GGA-PBEsol gives the (10-10) surface of dhcp Pd (space group P63/mmc) (4.7 Å film) an electronic density of states near the Fermi level (within about 0.2 eV) of 1.781 states/eV per atom.
r²SCAN gives the (111) surface of diamond-cubic Ge (space group Fd-3m) (9.8 Å film, hydrogen-capped) (remark: doubtful: it includes the strain energy of another functional's geometry) a surface formation energy with respect to the bulk and H2 molecules of 0.312 J/m2.
GGA-PBE predicts that the (010) face of O8PbSn3 (space group Cmmm) (10.4 Å film) has an ionisation energy of 7.20 eV.
GGA-PBE predicts that ordered Sc0.8Al0.2N (space group C2/m) has a lowest optical phonon frequency at Γ (imaginary shown as negative) of 191.0 cm-1.
GGA-PBEsol predicts that a neutral lanthanum-site vacancy (VLa) in GaLaO3 (space group Imma) (30-atom cell, from the pure elements) has a defect formation enthalpy ΔHf of 12.77 eV.
GGA-PBEsol gives the (010) face of monoclinic HNaO (5.1 Å film) a theoretical band gap of 2.52 eV.
GGA-PBE predicts that Al9Ba5 (space group R-3m) has an E_f of -0.23 eV per atom.
As measured, S2Sn (P-3m1) has an ionisation energy of 6.44 eV (single crystal, 300 K, slight surface contamination, possible band bending, XPS). revPBE+D3(BJ) predicts that an ultrathin sheet of 2H-S2Sn (2 layers) has an ionisation energy of 6.76 eV.
r2SCAN+rVV10 gives a neutral tellurium-site vacancy (VTe) (site 3 of 4) in Pt3Se2Te4 (space group Cm) (27-atom cell) (remark: doubtful: the average over energy may be far from the value at the Fermi level itself, and can even change the other way) an electronic density of states near the Fermi level (within about 0.4 eV) of 0.346 states/eV per atom.
GGA-PBEsol gives a thin (100)-oriented layer of SiTi (about 11 Å thick, with Hf for the outermost Ti) a workfunction of 3.61 eV.
SevenNet-l3i5 (machine-learned potential) gives Al2CoNi (space group P4/mmm) a cell volume per atom of 11.9 Å³ per atom.
In experiments on TiO2 (C2/m), the band gap is 3.0 eV (TiO2 (B), n-type). HSE gives O2Ti(B) a theoretical band gap of 4.27 eV.
In the lab, MoSe2 (phase not stated) shows a work function of 4.3 eV (monolayer, 298 K, n-type, transferred onto graphene on SiC, Kelvin probe microscopy). rev-vdW-DF2 gives an ultrathin sheet of MoSe2 (space group P21/m) (1 layer) (remark: doubtful: the k-mesh, or the interpolation on it, may be too coarse) a workfunction of 5.29 eV.
GGA-PBEsol gives the (001) face of As2CoLi2Mn (space group P-4m2) (12.4 Å film) (remark: doubtful) an electronic density of states near the Fermi level (within about 0.2 eV) of 0.575 states/eV per atom, a spin polarization near the Fermi level of -16.27 % and a maximum atom-resolved spin moment of 2.370 μB.
GGA-PBEsol predicts that Sb substituting for Ge in GeSi3O8 (space group Immm) (1 in 4) has a total spin moment ms of the cell of 0.924 μB and a maximum atom-resolved spin moment of 0.287 μB.
GGA-PBE predicts that a neutral chlorine-site vacancy (VCl) (site 2 of 2) in ordered Cs0.5Rb0.5NiCl3 (space group P-6m2) (30-atom cell, from the pure elements) has a defect formation enthalpy ΔHf of 1.83 eV.